Compound & Space group & System & experimental value & Functional & Remark & Work function φ [eV] \\
\hline
CoPdGe$_{2}$ & Pmn2$_{1}$ & (100) slab, 10.2 Å thick film & - & GGA-PBE & - & 4.46 \\
Ru & - & (0001) slab, 17.2 Å thick film & work function = 5.52 eV (single crystal, (0001) face, photoemission) & GGA-PBE & - & 4.97 \\
Ta & - & (110) film, t ≈ 9 Å, outermost Ta atoms replaced with Nb & - & MS2 & - & 4.65 \\
TaWO$_{4}$ & Cmmm & (010) slab, 3.6 Å thick film & - & GGA-PBE & - & 5.05 \\
Pt$_{2}$Ga$_{3}$ & - & (0001) film, t ≈ 10 Å, outermost Ga atoms replaced with Al & - & GGA-PBEsol & - & 4.16 \\
VNbAs$_{2}$Br$_{2}$ & - & sheet & - & GGA-PBEsol & doubtful & 4.05 \\
Ru$_{2}$SnSeS$_{2}$ & Pc & (010) slab, 18.1 Å thick film & - & GGA-PBEsol & - & 4.37 \\
CdO & Fm$\bar{3}$m & (001) slab, 9.4 Å thick film & - & AM05 & doubtful & 4.81 \\